Computed values

Cr [Pm3̄n], Sc_Cr center (12-fold site), 1 in 32 by r²SCAN => density of electronic states g(E) within roughly 0.4 eV on either side of the Fermi level 0.823 states/eV per atom
CaCu₃O₄ [Pm3̄n], neutral V_O center, 32-atom cell by HSE06 => density of electronic states g(E) within roughly 0.4 eV on either side of the Fermi level 0.262 states/eV per atom
Pd₄Cu₃Ga₂ [P3̄m1], (101̄0) face, 14.5 Å film by HSE06 (remark: doubtful: it includes the strain energy of another functional's geometry) => surface energy per unit area 1.55 J m-2
Y₂HfP₃ [I4/mmm], (0 0 1) face, 16.3 Å film by r²SCAN => work function 2.97 eV
Ge₂PtSe₂Te₂, Bi_Ge center in a sheet, 1 in 10 by HSE06 => computed maximum bandgap in the neighbourhood of the Fermi energy 0.683 eV, computed highest occupied to lowest unoccupied eigenvalue gap 0.000 eV
CuIn₂Se₃Cl [Cm], (0 1 0) face, 8.2 Å film by LDA => valence band maximum below the vacuum level 5.05 eV
TeOS [P2₁/m] by rev-vdW-DF2 (remark: doubtful: it relaxed to a cell whose proportions differ from the given one's by over 8%) => computed E_gap 1.39 eV
Ag₂Zn₂TeO₆ [C2/m] by N12-SX => computed E_gap 2.07 eV
Zr2TaNbNi4Ge8 [I4mm] by HISS (remark: doubtful: it includes the strain energy of another functional's geometry) => ΔE_mix vs. P4mm ZrNbNi₂Ge₄ and P4mm ZrTaNi₂Ge₄ 29.08 meV atom⁻¹
TiW2 [I4/mmm] by HSE12s => computed E_gap 0.00 eV
AgBrCl [P2₁/m], freestanding sheet, 1 layer by rVV10 => cleaving energy 0.37 J m-2
TaW3S7Se [Pm], neutral Cu interstitial, 24-atom cell, from the pure elements by r²SCAN+D3(BJ) => E_form -0.08 eV
LaSnSe [P4/nmm], (100) surface, 4.2 Å film by r²SCAN (remark: doubtful) => density of electronic states g(E) within roughly 0.2 eV on either side of the Fermi level 0.135 states/eV per atom
Heusler AlRu2Nb, bismuth atom occupying an aluminum lattice site, 1 out of 8 by HSEsol => density of electronic states g(E) within roughly 0.4 eV on either side of the Fermi level 0.436 states/eV per atom
Ba₂LaRh [P4/nmm], (1 0 0) face, 8.2 Å film by vdW-DF-cx => work function 0.93 eV
Ca2Al3Si4 [P21], Na substituting for Ca (site 1 of 2), 1 in 8 by HSE06 => ΔE_sub 1.05 eV
Au₆Ag₅Ge [C2/m], (0 1 0) face, 13.0 Å film by r²SCAN => density of electronic states g(E) within roughly 0.2 eV on either side of the Fermi level 0.275 states/eV per atom
In₂SeS [P6₃mc], freestanding sheet, 1 layer by r²SCAN+D3(BJ)-ATM+SOC (remark: doubtful) => electron affinity (EA) 4.38 eV
Fr₃FeF₆ [Fm3̄m], (1 1 0) face, 13.5 Å film by PBEsol => computed E_gap 1.39 eV
In₇P₂As₂Sb₃ [R3m] by LDA (remark: doubtful: it includes the strain energy of another functional's geometry) => E_form -0.10 eV per atom
La₂Al₂Se [R3̄m] by PBEsol => E_form -1.08 eV per atom
As₂S₅ [C2/c], I_S center (site 2 of 3), 1 in 20 by r²SCAN+D3(BJ)-ATM (remark: doubtful: it includes the strain energy of another functional's geometry) => ΔE_sub 0.31 eV
Sc5MnCu4 [P4/mmm], (110) surface, 9.0 Å film by PBEsol => average nearest-neighbor distance 2.611 Å, slab thickness d between the centres of the outermost atoms 7.037 Å, shortest nearest-neighbor distance 2.531 Å
BaLa₈Ir₄ [C2/m], (1 1 0) face, 12.3 Å film by PBEsol => surface energy per unit area 0.91 J m-2